DFT results

At the r2SCAN level, FeSnSb [Fmmm] shows an E_f of 0.19 eV/atom.